Calculated properties

clean (100) surface of germanium with p(2×2) ordering of buckled dimers, surface Ge atom (bonded to 3 Ge, and to O of the adsorbate; 0.7 Å below the adsorbate-free surface's top heavy atom) beside intact adsorbed EtOH, at a coverage of 0.78/nm² by r²SCAN on r²SCAN+rVV10 geometries => ground-state Bader charge of Ge 0.26 e, final-state Bader charge of Ge, including the core-hole charge 0.07 e
zinc-blende SiGe (space group F-43m), P on Ge's site next to a vacancy of Si, an ordered alloy, charge +1 by DFT (r2SCAN) => QTAIM charge of a single Ge atom 2.8 Å away from the defect centre -0.19 e, Si Bader charge (mean of 3 atoms, 3.0 Å from defect centre) 0.70 e, Ge Bader charge (mean of 2 atoms, 3.0 Å from defect centre) -0.23 e, Si Bader charge (mean of 4 atoms, 4.0 Å from defect centre) 0.31 e, Ge Bader charge (mean of 5 atoms, 4.0 Å from defect centre) -0.33 e